CrLi$_2$RbO$_4$ (I-42m, no. 121), collinear AFM, moments changing sign from one (101) plane to the next
functional: v2-sregTM
magnetization M: 0.00 Bohr magnetons per atom

ZnCu$_2$GeSTe$_3$ (Amm2, no. 38), 3 GPa
functional: DFT (r2SCAN)
longest S bond length in the first coordination shell: 2.397 Å
ΔV/V$_0$: -4.583 %

ScLuSb (I4/mmm, no. 139)
functional: PET-OMat-S (machine-learned potential)
bulk elastic modulus: 70 GPa

FeAcO$_6$Br (P312, no. 149)
functional: rSCAN
remark: doubtful: it includes the strain energy of another functional's geometry
ΔE$_f$: -1.36 eV/atom

chalcopyrite copper aluminum disulfide, under biaxial strain of -1% in the (001) plane
functional: hybrid DFT (HSE06)
theoretical band-gap energy: 3.26 eV
measured: unstrained CuAlS2 (chalcopyrite, I-42d): band gap = 3.35 eV

Tl$_2$VF$_4$ (I4/mmm, no. 139)
functional: DFT-PBEsol
electronic DOS in a window of about ±0.2 eV centered on the Fermi energy: 0.495 states/eV per atom
spin polarization around the Fermi energy: 73.81 %
largest atomic spin magnetic moment: 1.933 μ_B

MnRaTeO$_6$ (P312, no. 149)
functional: DFT-PBEsol
remark: without LO-TO splitting
highest optical phonon frequency at Γ: 667 cm^-1

Mo2Ir3Co3 (Pm), +1% uniaxial strain along [100]
functional: DFT (r2SCAN)
electronic DOS in a window of about ±0.2 eV centered on the Fermi energy: 0.466 states/eV per atom
spin polarization around the Fermi energy: 15.77 %
largest atomic spin magnetic moment: 1.446 μ_B
total energy per atom referenced to zero strain: 1.420 meV per atom
uniaxial stress (tension positive): 3.638 GPa

Ru3CoAgAl4 (Fmm2), +1.2% biaxial strain in the (001) plane
functional: DFT-PBEsol
remark: doubtful: the average over energy may be far from the value at the Fermi level itself, and can even change the other way
electronic DOS in a window of about ±0.2 eV centered on the Fermi energy: 0.778 states/eV per atom

LuNi3Si2 (P6/mmm), +1% biaxial strain in the (0001) plane
functional: PBEsol+DMFT
largest paramagnetic-state d-shell local moment at long times: 0.069 μ_B
maximum instantaneous local moment of a d shell: 0.997 μ_B
mass enhancement factor: 1.194

RuZrSi$_4$C$_6$ (Pmm2, no. 25)
functional: DFT-PBEsol
ΔE$_f$: 0.03 eV/atom

Cd3Hg2ZnSe6 (P3m1)
functional: Stillinger-Weber (force field)
polycrystalline shear modulus in the Voigt-Reuss-Hill approximation: 25.94 GPa
isotropic Young's modulus in the Voigt–Reuss–Hill (VRH) scheme: 67.26 GPa
C$_{11}$: 95.27 GPa
C$_{12}$: 39.21 GPa
C$_{13}$: 33.88 GPa
C$_{33}$: 92.00 GPa

LiO (lithium peroxide) (P6$_3$/mmc, no. 194), initialized in the wurtzite phase
functional: DFT (r2SCAN)
mass density: 2.043 g/cm³
average distance from each atom to its closest neighbor: 1.919 Å
lattice parameter along the a axis: 3.324 Å
c lattice constant: 3.896 Å
shortest distance between lithium and a neighbouring atom: 1.919 Å
measured: LiO (hexagonal, P63/mmc): density = 2.31 g/cm³ (298 K)

LuYH$_2$O$_2$S$_2$ (Pm, no. 6), under biaxial strain of +1.2% in the (001) plane
functional: PET-OMAD-S (machine-learned potential)
total energy per atom referenced to zero strain: 1.526 meV per atom
⟨σ$_∥$⟩ (tension positive): 1.329 GPa

Mo$_4$Al$_2$Nb$_3$ (P-3m1, no. 164), ε_[1-100] = -4.5%, uniaxial
functional: vdW-DF
electronic DOS in a window of about ±0.2 eV centered on the Fermi energy: 0.629 states/eV per atom

Al$_5$In$_2$P$_6$As (R3m, no. 160)
functional: DFT (r2SCAN)
cell volume per atom: 22.2 Å³/atom

Co$_3$MnHf$_2$ (R-3m, no. 166), under biaxial strain of -0.5% in the (0001) plane
functional: DFT-PBEsol
remark: doubtful
magnetocrystalline anisotropy energy (positive for an easy axis): -0.248 meV per atom
K$_u$: -3.039 MJ/m³

Cd$_2$Pt$_2$Mg$_3$ (R-3m, no. 166)
functional: hybrid DFT (HSE06)
ΔE$_f$: -0.56 eV/atom

GaCoSrO$_6$ (P-31c, no. 163)
functional: DFT (r2SCAN)
lattice parameter along the a axis: 5.018 Å
c lattice constant: 10.72 Å
mass density: 4.436 g/cm³
average distance from each atom to its closest neighbor: 1.910 Å

orthorhombic perovskite bismuth indate (Pna2$_1$, no. 33), under biaxial strain of +0.75% in the (100) plane
functional: DFT-PBEsol
median of the energy distribution of optical transitions: 5.642 eV
total energy per atom referenced to zero strain: 0.412 meV per atom
⟨σ$_∥$⟩ (tension positive): 0.856 GPa

MoTaCN (R-3m, no. 166)
functional: DFT (r2SCAN)
mass density: 11.67 g/cm³
average distance from each atom to its closest neighbor: 2.166 Å
lattice parameter along the a axis: 3.141 Å
c lattice constant: 30.27 Å
mean bond length between the Mo site and its 6 nearest neighbours: 2.204 Å

RuScRb$_2$O$_6$ (Fm-3m, no. 225)
functional: DFT-PBEsol
bulk elastic modulus: 140 GPa

ScSrSb (I4/mmm, no. 139)
functional: DFT (r2SCAN)
lattice parameter along the a axis: 4.660 Å
c lattice constant: 16.82 Å
mass density: 4.623 g/cm³
average distance from each atom to its closest neighbor: 3.198 Å

In4GaScN6 (Pmm2)
functional: rSCAN
directionally averaged hole effective mass (harmonic mean): 0.315 m0